Calculated properties

Ag3TeSe4 (Cmmm) by r²SCAN+rVV10, for the best-conducting or the mean polarisation (remark: above a zero of ε1 at 0.91 eV that is too damped to count) → energy of the lowest plasmon for the best-conducting or the mean polarisation 16.25 eV
Sr2Au (Pnnm) by the Boltzmann equation for a metal (on r²SCAN's electron-phonon coupling, with PBEsol's spin-orbit correction) → mean free path of electrons at 300 K in r2SCAN, with any correction for spin-orbit coupling 11.7 nm, phonon-limited resistivity at 300 K 25.58 μΩ cm, resistivity at 300 K of a square wire 8 nm wide in r2SCAN, with any correction for spin-orbit coupling 55.9 μΩ cm, Drude lifetime of the electrons at 300 K in r2SCAN, with any correction for spin-orbit coupling 22.1 fs, ratio of the highest to the lowest resistivity by direction in r2SCAN, with any correction for spin-orbit coupling 1.61, phonon-limited resistivity at 300 K along the best direction in r2SCAN, with any correction for spin-orbit coupling 21.96 μΩ cm